Relaxed structures from a DFT study of interstitial Ni at the Ga core of the 30° Shockley partial in GaP (F-43m)

They can include metastable forms and reference structures, such as a clean host or a free molecule. Learned potentials proposed many of the starting structures, and made any amorphous part.

The defect in the dipole's cell (Ga288NiP288, charge +1, net moment 1 μB), relaxed in r2SCAN:
577
Lattice="20.6184 -18.908 0.9328 19.5518 18.908 -0.8187 0 0 15.4207" pbc="T T T"
P 12.013 9.051 -0.34
Ga 27.62 9.826 -0.275
P 16.531 5.898 -0.174
Ga 25.433 6.677 -0.197
P 18.738 9.035 -0.155
P 25.408 9.032 -0.2
Ga 14.26 9.824 -0.222
Ga 20.965 9.817 -0.15
P 14.287 12.191 -0.196
P 21.064 2.743 -0.067
Ga 16.594 3.542 -0.11
Ga 23.278 3.533 -0.094
P 23.218 5.89 -0.145
Ga 18.761 6.676 -0.143
P 20.969 12.176 -0.116
Ga 16.531 12.97 -0.125
Ga 23.189 12.96 -0.144
P 23.213 15.319 -0.071
Ga 21.174 0.386 0.046
P 16.594 15.332 -0.04
Ga 18.837 16.134 -0.016
P 12.469 -0.442 0.141
Ga 14.623 0.398 0.054
Ga 25.804 -2.751 0.214
Ga 12.491 -2.808 0.278
P 30.437 -3.463 0.373
Ga 10.315 -6.06 0.451
Ga 30.407 -5.852 0.474
P 10.345 -3.745 0.457
P 8.069 -6.741 0.572
Ga 5.864 -2.79 0.689
Ga 32.708 -2.727 0.83
P 5.908 -0.412 0.824
Ga 3.761 0.426 0.929
P 39.648 -0.406 1.059
Ga 37.448 0.399 1.114
P 32.91 -0.377 1.201
P 4.061 2.774 1.155
Ga 6.33 3.544 1.22
P 6.385 5.908 1.319
Ga 33.173 3.598 1.435
P 33.196 5.946 1.473
Ga 8.639 6.665 1.501
P 9.214 -0.603 1.616
P 10.984 2.698 1.626
P 30.962 2.835 1.636
Ga 28.758 6.725 1.61
P 28.743 9.07 1.632
Ga 10.891 9.867 1.564
Ga 13.211 3.533 1.734
P 13.159 5.896 1.66
P 26.555 5.907 1.723
Ga 15.398 6.679 1.739
P 15.385 9.042 1.718
Ga 24.297 9.814 1.736
P 28.794 -0.395 1.784
P 17.719 2.748 1.841
P 24.397 2.748 1.84
Ga 19.941 3.532 1.849
Ga 26.596 3.55 1.774
P 19.88 5.89 1.792
Ga 22.102 6.673 1.783
P 22.077 9.031 1.773
Ga 17.621 9.822 1.77
P 17.637 12.184 1.805
P 24.294 12.17 1.766
Ga 19.868 12.97 1.822
Ga 24.528 0.392 1.94
P 19.921 15.332 1.903
Ga 22.147 16.131 1.884
P 15.646 -0.399 2.034
P 22.32 -0.404 1.975
Ga 11.304 0.375 1.995
Ga 17.855 0.393 1.992
P 18.016 -16.141 2.117
Ga 20.241 -15.342 2.087
P 20.23 -3.544 2.109
Ga 15.774 -2.758 2.134
Ga 22.453 -2.761 2.112
Ga 29.119 -2.741 2.126
Ga 30.926 0.533 2.063
P 20.297 -12.982 2.163
Ga 15.864 -12.184 2.219
Ga 22.528 -12.198 2.175
P 15.865 -9.829 2.244
P 22.546 -9.836 2.202
Ga 24.781 -9.058 2.246
Ga 18.086 -9.045 2.202
P 18.063 -6.686 2.187
P 24.766 -6.696 2.219
Ga 20.287 -5.903 2.172
P 13.57 -3.562 2.223
P 26.924 -3.558 2.186
Ga 13.61 -5.921 2.263
Ga 27 -5.917 2.285
Ga 9.19 -2.89 2.309
P 29.279 -9.86 2.393
Ga 11.418 -9.075 2.37
P 11.403 -6.727 2.399
P 31.532 -6.651 2.444
Ga 6.956 -5.962 2.512
P 6.975 -3.61 2.563
Ga 7.215 0.391 2.631
Ga 33.791 -5.913 2.655
P 33.841 -3.549 2.749
Ga 36.109 -2.777 2.829
P 2.736 -0.407 2.861
Ga 0.54 0.406 2.917
P 36.341 -0.415 3.024
Ga 34.163 0.395 3.102
P 7.499 2.711 3.134
P 34.264 2.77 3.32
Ga 32.099 6.72 3.422
Ga 9.778 3.447 3.478
Ga 29.871 3.685 3.539
P 9.773 5.838 3.459
P 29.862 6.006 3.537
P 12.014 9.05 3.513
Ga 12.011 6.667 3.562
Ga 14.258 9.828 3.634
Ga 27.63 9.833 3.576
Ni 29.782 -0.98 3.722
P 14.347 2.744 3.703
P 27.715 2.772 3.7
Ga 16.584 3.531 3.749
P 16.525 5.891 3.682
P 23.224 5.893 3.708
Ga 18.757 6.674 3.713
Ga 25.438 6.688 3.655
P 18.739 9.034 3.699
P 25.414 9.042 3.653
Ga 20.967 9.82 3.705
P 14.279 12.197 3.663
P 20.98 12.182 3.737
Ga 16.523 12.972 3.734
Ga 23.204 12.971 3.71
Ga 27.765 0.417 3.813
P 21.068 2.745 3.786
Ga 23.278 3.536 3.761
P 16.58 15.335 3.825
P 23.258 15.335 3.78
Ga 18.82 16.132 3.843
P 18.997 -0.402 3.91
P 25.603 -0.41 3.912
Ga 14.47 0.393 3.932
Ga 21.201 0.389 3.89
P 21.336 -16.135 4.01
Ga 23.576 -15.337 4.022
Ga 19.109 -2.759 4.027
P 12.228 -0.417 4.039
Ga 16.924 -15.338 4.062
P 16.965 -12.978 4.132
P 23.644 -12.976 4.106
Ga 19.188 -12.19 4.099
P 19.198 -9.83 4.128
Ga 21.427 -9.048 4.127
P 21.408 -6.687 4.109
Ga 16.95 -5.907 4.116
Ga 23.64 -5.91 4.135
P 16.897 -3.549 4.057
P 23.588 -3.548 4.064
Ga 12.438 -2.771 4.137
Ga 25.819 -2.761 4.106
Ga 25.887 -12.195 4.17
P 25.919 -9.826 4.187
Ga 14.758 -9.052 4.183
P 14.736 -6.698 4.175
P 28.17 -6.648 4.241
P 12.544 -9.847 4.266
Ga 28.164 -9.036 4.293
Ga 10.259 -5.902 4.315
Ga 30.404 -5.783 4.313
P 10.22 -3.512 4.327
P 30.44 -3.327 4.272
P 8.061 -6.722 4.426
Ga 5.937 -2.79 4.537
P 6.189 -0.422 4.633
Ga 32.751 -2.724 4.689
Ga 3.944 0.399 4.75
P 39.583 -0.406 4.929
Ga 31.04 0.625 4.949
Ga 37.387 0.405 4.998
P 4.092 2.762 5.001
P 33.101 -0.39 5.059
Ga 6.349 3.534 5.06
P 6.396 5.902 5.163
Ga 33.205 3.615 5.274
P 33.208 5.958 5.332
Ga 8.644 6.667 5.348
P 30.989 2.886 5.42
Ga 10.89 9.879 5.406
P 10.941 2.674 5.505
P 13.148 5.879 5.518
Ga 28.751 6.733 5.487
P 28.741 9.075 5.492
Ga 13.19 3.509 5.598
Ga 26.585 3.556 5.618
P 19.882 5.89 5.646
P 26.549 5.911 5.577
Ga 15.39 6.67 5.594
Ga 22.104 6.672 5.636
P 15.381 9.035 5.571
P 22.076 9.029 5.628
Ga 17.619 9.817 5.623
Ga 24.295 9.81 5.592
P 24.288 12.164 5.626
P 17.724 2.748 5.692
P 24.387 2.748 5.696
Ga 19.945 3.532 5.703
P 17.64 12.18 5.655
Ga 19.871 12.97 5.672
P 19.927 15.332 5.747
Ga 22.154 16.137 5.724
P 15.667 -0.405 5.83
P 22.29 -0.408 5.843
P 29.069 -0.397 5.83
Ga 17.87 0.393 5.812
Ga 24.486 0.39 5.819
Ga 20.231 -15.338 5.947
P 18.003 -16.136 5.979
P 20.293 -12.978 6.02
Ga 22.525 -12.189 6.031
P 18.062 -6.685 6.048
Ga 20.285 -5.904 6.031
P 13.573 -3.567 6.043
P 20.225 -3.546 5.969
Ga 15.776 -2.762 5.972
Ga 22.446 -2.764 5.971
Ga 11.173 0.365 6.044
Ga 15.873 -12.177 6.076
P 15.867 -9.823 6.104
P 22.549 -9.828 6.058
Ga 18.089 -9.042 6.061
Ga 24.786 -9.049 6.104
P 24.781 -6.684 6.077
Ga 13.614 -5.925 6.103
P 26.994 -3.527 6.065
P 29.281 -9.857 6.244
Ga 11.417 -9.079 6.193
P 11.406 -6.732 6.19
Ga 27.018 -5.893 6.15
Ga 29.241 -2.729 6.201
P 31.523 -6.636 6.288
Ga 6.95 -5.973 6.378
Ga 9.157 -2.888 6.376
Ga 33.782 -5.903 6.517
P 6.95 -3.626 6.456
P 33.842 -3.538 6.627
P 2.767 -0.4 6.65
Ga 36.103 -2.764 6.7
Ga 0.564 0.406 6.723
Ga 7.083 0.41 6.685
P 36.283 -0.399 6.924
P 7.462 2.739 7.012
P 9.155 -0.596 7.062
Ga 34.088 0.442 7.057
P 34.244 2.799 7.196
Ga 9.755 3.467 7.347
P 9.765 5.851 7.316
Ga 32.09 6.73 7.279
Ga 29.881 3.595 7.397
P 29.873 5.949 7.383
Ga 12.007 6.673 7.414
P 12.011 9.055 7.362
Ga 27.619 9.827 7.433
P 27.697 2.783 7.541
P 16.531 5.898 7.536
Ga 25.432 6.677 7.514
P 25.408 9.032 7.509
Ga 14.258 9.826 7.486
P 14.285 12.193 7.511
P 14.37 2.743 7.555
P 21.062 2.743 7.644
Ga 16.594 3.542 7.6
Ga 23.275 3.533 7.621
P 23.218 5.89 7.566
Ga 18.761 6.676 7.567
P 18.738 9.035 7.554
Ga 20.965 9.817 7.56
P 20.969 12.176 7.594
Ga 16.53 12.97 7.585
Ga 23.189 12.961 7.566
P 23.212 15.32 7.639
P 25.63 -0.402 7.737
Ga 27.814 0.44 7.665
P 16.6 15.332 7.673
Ga 18.841 16.134 7.695
P 18.958 -0.4 7.773
Ga 14.623 0.398 7.763
Ga 21.17 0.386 7.755
P 21.343 -16.137 7.856
Ga 16.915 -15.335 7.927
Ga 23.583 -15.342 7.866
P 16.88 -3.543 7.914
P 23.588 -3.546 7.916
Ga 19.096 -2.757 7.883
Ga 25.816 -2.757 7.949
P 12.469 -0.442 7.851
P 16.965 -12.975 7.991
P 23.645 -12.981 7.952
Ga 19.188 -12.19 7.957
Ga 25.889 -12.21 8.019
P 19.202 -9.83 7.984
P 25.915 -9.84 8.041
Ga 14.747 -9.047 8.04
Ga 21.429 -9.047 7.983
P 14.721 -6.69 8.033
P 21.412 -6.687 7.964
Ga 16.939 -5.902 7.973
Ga 23.642 -5.907 7.989
Ga 12.491 -2.808 7.988
P 12.525 -9.824 8.122
Ga 28.157 -9.054 8.149
P 28.168 -6.675 8.103
Ga 10.315 -6.06 8.161
Ga 30.413 -5.86 8.209
P 10.345 -3.746 8.167
P 30.449 -3.481 8.161
P 8.069 -6.741 8.28
Ga 5.865 -2.791 8.399
P 5.908 -0.413 8.534
Ga 32.712 -2.705 8.551
Ga 3.761 0.425 8.639
P 39.649 -0.405 8.77
Ga 37.45 0.401 8.831
P 32.875 -0.354 8.927
P 4.06 2.773 8.866
Ga 6.33 3.542 8.93
P 6.384 5.905 9.03
Ga 33.168 3.613 9.154
P 33.201 5.958 9.187
Ga 8.638 6.66 9.211
P 9.214 -0.603 9.326
P 10.984 2.698 9.335
P 30.956 2.887 9.32
Ga 28.756 6.729 9.322
P 28.743 9.073 9.341
Ga 10.896 9.85 9.275
Ga 13.21 3.533 9.442
P 13.159 5.896 9.366
P 26.555 5.907 9.433
Ga 15.398 6.679 9.448
P 15.384 9.041 9.426
Ga 24.297 9.815 9.445
Ga 26.601 3.549 9.491
P 19.88 5.89 9.503
Ga 22.102 6.674 9.494
P 22.077 9.032 9.483
Ga 17.62 9.821 9.48
P 17.637 12.183 9.514
P 24.294 12.171 9.475
Ga 19.868 12.969 9.532
P 28.891 -0.395 9.588
P 17.718 2.748 9.551
P 24.397 2.748 9.55
Ga 19.94 3.533 9.56
P 19.922 15.331 9.614
Ga 22.148 16.131 9.595
P 15.645 -0.399 9.744
P 22.307 -0.405 9.686
Ga 11.304 0.375 9.704
Ga 17.854 0.394 9.701
Ga 24.511 0.391 9.656
P 18.015 -16.14 9.831
Ga 20.239 -15.341 9.799
P 20.226 -3.544 9.818
Ga 15.773 -2.757 9.843
Ga 22.448 -2.762 9.822
P 20.298 -12.981 9.874
Ga 15.866 -12.177 9.932
Ga 22.529 -12.196 9.885
P 22.549 -9.834 9.913
Ga 18.088 -9.042 9.913
P 18.063 -6.685 9.898
P 24.775 -6.691 9.931
Ga 20.286 -5.903 9.883
P 13.569 -3.561 9.932
P 26.969 -3.539 9.915
Ga 30.945 0.627 9.932
P 15.867 -9.824 9.955
Ga 24.784 -9.054 9.957
Ga 13.61 -5.92 9.973
Ga 27.011 -5.903 10.002
Ga 9.19 -2.891 10.019
Ga 29.2 -2.718 9.974
P 29.279 -9.867 10.104
Ga 11.417 -9.074 10.081
P 11.403 -6.726 10.109
P 31.539 -6.68 10.164
Ga 6.957 -5.963 10.223
P 6.975 -3.611 10.273
Ga 7.215 0.39 10.341
Ga 33.789 -5.916 10.365
P 33.849 -3.552 10.455
Ga 36.113 -2.777 10.541
P 2.737 -0.408 10.572
Ga 0.541 0.405 10.627
P 36.342 -0.417 10.736
Ga 34.152 0.366 10.826
P 7.499 2.709 10.845
P 34.252 2.755 11.033
Ga 32.097 6.726 11.135
Ga 9.778 3.444 11.189
P 9.774 5.834 11.17
P 29.859 6.018 11.249
P 12.017 9.037 11.226
Ga 29.882 3.698 11.259
Ga 12.012 6.659 11.273
Ga 14.258 9.824 11.344
Ga 27.633 9.83 11.289
P 14.346 2.745 11.413
P 27.723 2.76 11.403
P 16.524 5.891 11.392
P 23.225 5.894 11.419
Ga 18.757 6.674 11.423
Ga 25.439 6.692 11.363
P 18.738 9.034 11.409
P 25.414 9.045 11.362
Ga 20.967 9.819 11.415
P 14.281 12.192 11.371
P 20.98 12.181 11.448
Ga 16.524 12.969 11.445
Ga 23.204 12.97 11.421
Ga 27.791 0.378 11.52
P 21.068 2.747 11.496
Ga 16.583 3.531 11.459
Ga 23.279 3.537 11.471
P 16.581 15.331 11.536
P 23.258 15.335 11.492
P 18.994 -0.401 11.622
P 25.598 -0.405 11.612
Ga 14.47 0.394 11.642
Ga 21.196 0.391 11.602
Ga 18.82 16.131 11.554
P 21.335 -16.136 11.721
Ga 23.574 -15.34 11.733
Ga 19.106 -2.758 11.736
P 12.228 -0.417 11.75
Ga 16.908 -15.344 11.774
P 16.963 -12.981 11.842
P 23.641 -12.979 11.816
Ga 19.186 -12.193 11.81
P 19.198 -9.831 11.838
Ga 21.426 -9.049 11.837
P 21.407 -6.688 11.819
Ga 16.95 -5.905 11.827
Ga 23.638 -5.91 11.843
P 16.895 -3.548 11.767
P 23.58 -3.55 11.771
Ga 12.438 -2.771 11.848
Ga 25.807 -2.756 11.803
Ga 25.884 -12.2 11.88
P 25.914 -9.833 11.898
Ga 14.758 -9.049 11.894
P 14.735 -6.696 11.885
P 12.545 -9.842 11.977
Ga 28.158 -9.049 12.004
P 28.17 -6.669 11.954
Ga 10.259 -5.902 12.025
Ga 30.411 -5.84 12.046
P 10.221 -3.511 12.038
P 30.442 -3.448 11.961
P 8.062 -6.724 12.137
Ga 5.937 -2.791 12.248
P 6.189 -0.423 12.344
Ga 32.734 -2.738 12.382
Ga 31.012 0.626 12.42
Ga 3.943 0.397 12.461
P 39.585 -0.408 12.64
Ga 37.389 0.401 12.706
P 4.091 2.76 12.711
P 33.059 -0.413 12.769
Ga 6.348 3.531 12.77
P 6.394 5.898 12.873
Ga 33.189 3.613 12.981
P 33.209 5.958 13.041
P 30.992 2.865 13.133
Ga 8.643 6.66 13.059
Ga 10.894 9.855 13.123
P 10.941 2.674 13.216
P 13.148 5.877 13.231
Ga 28.756 6.729 13.204
P 28.743 9.073 13.208
Ga 13.191 3.508 13.31
Ga 26.592 3.567 13.304
P 26.55 5.919 13.284
Ga 15.39 6.669 13.305
Ga 22.104 6.672 13.346
P 15.382 9.034 13.282
P 22.076 9.029 13.339
Ga 17.619 9.816 13.334
Ga 24.296 9.809 13.302
P 24.288 12.164 13.337
P 29.064 -0.345 13.413
P 17.724 2.748 13.403
P 24.393 2.751 13.404
Ga 19.945 3.533 13.413
P 19.882 5.89 13.357
P 17.64 12.179 13.367
Ga 19.871 12.969 13.383
Ga 22.154 16.136 13.435
P 15.667 -0.404 13.541
Ga 17.87 0.393 13.524
Ga 24.487 0.393 13.519
P 19.927 15.331 13.459
P 22.29 -0.405 13.553
P 18 -16.14 13.688
Ga 20.227 -15.34 13.657
P 20.292 -12.979 13.73
Ga 22.524 -12.189 13.742
Ga 20.284 -5.904 13.74
P 20.22 -3.545 13.678
Ga 15.776 -2.762 13.683
Ga 22.439 -2.762 13.675
Ga 15.871 -12.176 13.784
P 15.868 -9.822 13.814
P 22.548 -9.828 13.768
Ga 18.088 -9.042 13.771
Ga 24.786 -9.048 13.813
P 18.061 -6.685 13.758
P 24.781 -6.682 13.785
Ga 13.615 -5.925 13.814
P 13.573 -3.566 13.755
P 26.989 -3.52 13.76
Ga 29.224 -2.684 13.796
Ga 11.173 0.365 13.755
Ga 11.418 -9.078 13.904
P 11.406 -6.731 13.901
Ga 27.019 -5.89 13.852
P 29.28 -9.867 13.955
P 31.533 -6.671 14.007
Ga 6.951 -5.974 14.089
Ga 9.157 -2.888 14.087
Ga 33.784 -5.916 14.226
P 6.95 -3.627 14.167
P 33.831 -3.551 14.324
Ga 36.095 -2.769 14.405
P 2.767 -0.4 14.361
Ga 0.565 0.405 14.433
Ga 7.083 0.41 14.396
P 36.281 -0.404 14.629
Ga 34.081 0.427 14.723
P 7.462 2.739 14.723
P 9.155 -0.596 14.773
P 34.24 2.786 14.895
P 9.765 5.85 15.028
Ga 32.091 6.729 14.985
Ga 9.755 3.466 15.059
Ga 29.903 3.575 15.098
P 29.881 5.935 15.103
Ga 12.007 6.67 15.13
Ga 27.823 0.484 15.221
P 27.699 2.814 15.241
P 14.37 2.743 15.267
P 25.65 -0.392 15.436
P 18.961 -0.399 15.485
P 21.343 -16.137 15.565
Ga 16.91 -15.34 15.635
Ga 23.583 -15.342 15.575
P 16.881 -3.543 15.625
P 23.58 -3.543 15.619
Ga 19.097 -2.756 15.594
P 16.962 -12.98 15.699
P 23.644 -12.982 15.662
Ga 19.186 -12.192 15.667
Ga 25.889 -12.21 15.728
P 19.2 -9.831 15.693
Ga 14.748 -9.047 15.75
Ga 21.428 -9.047 15.693
P 14.721 -6.69 15.743
P 21.411 -6.687 15.673
Ga 16.94 -5.902 15.684
Ga 23.64 -5.905 15.695
P 12.526 -9.825 15.833
P 25.915 -9.84 15.751
P 28.165 -6.674 15.807
Ga 28.157 -9.054 15.856
